HSE06 run on AlLa6Sb2, (10-10)-cut slab, about 7 Å thick (on the ordered crystal's own axes) finished: density of electronic states g(E) within roughly 0.2 eV on either side of the Fermi level = 1.272 states/eV per atom
SevenNet-0 (machine-learned potential) run on Au3Ag5 (I-4m2), (100) surface, 10.2 Å film finished: specific surface energy = 0.86 J/m²
LAK run on Mo2MgSi2 (No. 127) finished: density of electronic states g(E) within roughly 0.4 eV on either side of the Fermi level = 0.145 states/eV per atom
TASK run on Nb5Te (No. 65), (010) surface, 20.6 Å film finished: density of electronic states g(E) within roughly 0.2 eV on either side of the Fermi level = 0.748 states/eV per atom
r2SCAN run on AlAg3 (No. 123), neutral missing Al atom, 32-atom cell finished: density of electronic states g(E) within roughly 0.4 eV on either side of the Fermi level = 0.273 states/eV per atom
MACE-MPA-0 (machine-learned potential) run on Sn4Ge6S2TeSe7 (No. 6) (remark: doubtful: it relaxed to a cell whose proportions differ from the given one's by over 8%) finished: average volume per atom = 27.6 Å³/atom
LDA run on rock-salt NpTe, substitutional Ta impurity at the Np site, 1 in 16 finished: density of electronic states g(E) within roughly 0.4 eV on either side of the Fermi level = 3.382 states/eV per atom, spin polarisation in the vicinity of the Fermi level = 84.30 %, total magnetic moment per cell = 65.08 Bohr magnetons, maximum site-projected spin moment = 3.888 Bohr magnetons
PBEsol run on PbMgSSe (No. 10) finished: length of lattice vector a = 6.911 Å, b = 3.991 Å, unit-cell parameter c = 7.044 Å, volumetric mass density = 6.194 g/cm^3, average distance from each atom to its closest neighbor = 2.775 Å, angle between the a and c axes of the conventional cell = 109.1 °
r2SCAN+SOC run on Sc3GeN (No. 127), (100) surface, 9.1 Å film finished: work function = 2.59 eV
GFN1-xTB (tight binding) run on SnSi3C2Ge2 (No. 42) (remark: doubtful: it relaxed to a cell whose proportions differ from the given one's by over 8%) finished: average volume per atom = 16.5 Å³/atom
HSE06 run on Zn12RuFe3 (No. 38) (remark: not the ground state) finished: total magnetic moment per atom = 0.43 μ_B/atom
r2SCAN run on Zn4Cd3S7 (No. 8) finished: length of lattice vector a = 13.05 Å, b = 3.931 Å, unit-cell parameter c = 12.01 Å
PBEsol run on L12 Fe3Ge, substitutional Zn impurity at the Ge site, 1 in 8 finished: ΔE_sub = 0.34 eV
r2SCAN run on Zn4AgSr5 (No. 123), (110) surface, 5.4 Å film finished: work function = 2.55 eV
r2SCAN+rVV10 run on NiCo4Fe5 (No. 83), (110) surface, 8.8 Å film finished: total magnetic moment per atom = 2.34 μ_B/atom
r2SCAN run on Ag2PO4 (Fddd), (001) surface, 5.9 Å film finished: density of electronic states g(E) within roughly 0.2 eV on either side of the Fermi level = 0.709 states/eV per atom